Computed values

Compound; Case; Functional; Remark; Result
gas-phase reaction NbCl5(NCMe) → NbCl5 + MeCN; NCMe: acetonitrile; a collision-limit estimate on ωB97M(2)//PBE0-D3(BJ); not checked against measurements; "log10 of an upper bound on the high-pressure rate constant in s⁻¹ (200 °C) 9.3; log10 of an upper bound on the high-pressure rate constant in s⁻¹ (300 °C) 10.7; log10 of an upper bound on the high-pressure rate constant in s⁻¹ (400 °C) 11.7"
gas-phase reaction HfEt(OMe)3 → Hf(OMe)3 + Et; -; a collision-limit estimate on PBE0-D3(BJ); not checked against measurements; "log10 of an upper bound on the high-pressure rate constant in s⁻¹ (200 °C) -11.4; log10 of an upper bound on the high-pressure rate constant in s⁻¹ (300 °C) -5.9; log10 of an upper bound on the high-pressure rate constant in s⁻¹ (400 °C) -2.0"
gas-phase reaction Al(SiH3)Cl2 → Al(SiH3)Cl + Cl; -; a collision-limit estimate on ωB97M-V//PBE0-D3(BJ); not checked against measurements; "log10 of an upper bound on the high-pressure rate constant in s⁻¹ (200 °C) -37.0; log10 of an upper bound on the high-pressure rate constant in s⁻¹ (300 °C) -27.6; log10 of an upper bound on the high-pressure rate constant in s⁻¹ (400 °C) -20.9"
gas-phase reaction RhCp(CO)(NCMe) → RhCp(CO) + MeCN; NCMe: acetonitrile; a collision-limit estimate on PBE0-D3(BJ); "not checked against measurements; a ground state's spin is unsure"; log10 of an upper bound on the high-pressure rate constant in s⁻¹ (200 °C) 2.7
gas-phase reaction Ga(C5Me5) → Ga + C5Me5; -; a collision-limit estimate on ωB97M-V//PBE0-D3(BJ); not checked against measurements; "log10 of an upper bound on the high-pressure rate constant in s⁻¹ (200 °C) -18.4; log10 of an upper bound on the high-pressure rate constant in s⁻¹ (300 °C) -12.3; log10 of an upper bound on the high-pressure rate constant in s⁻¹ (400 °C) -7.9"
gas-phase reaction Ti(NEt2)(OMe)3 → Ti(OMe)3 + NEt2; -; a collision-limit estimate on r2SCAN-D4//PBE0-D3(BJ); not checked against measurements; "log10 of an upper bound on the high-pressure rate constant in s⁻¹ (200 °C) -11.7; log10 of an upper bound on the high-pressure rate constant in s⁻¹ (300 °C) -6.1; log10 of an upper bound on the high-pressure rate constant in s⁻¹ (400 °C) -2.2"
gas-phase reaction Os(CO)5 → Os(CO)4 + CO; -; a collision-limit estimate on r2SCAN-D4//PBE0-D3(BJ); not checked against measurements; "log10 of an upper bound on the high-pressure rate constant in s⁻¹ (200 °C) -0.9; log10 of an upper bound on the high-pressure rate constant in s⁻¹ (300 °C) 2.4; log10 of an upper bound on the high-pressure rate constant in s⁻¹ (400 °C) 4.8"
gas-phase reaction ZrCl(OMe)3 → ZrCl(OMe)2 + OMe; -; a collision-limit estimate on PBE0-D3(BJ); not checked against measurements; "log10 of an upper bound on the high-pressure rate constant in s⁻¹ (200 °C) -30.8; log10 of an upper bound on the high-pressure rate constant in s⁻¹ (300 °C) -22.0; log10 of an upper bound on the high-pressure rate constant in s⁻¹ (400 °C) -15.8"